First-principles data

According to r2SCAN+rVV10, CrTiTe4 [C2/m] has a computed energy gap including spin-orbit interaction of 0.00 eV.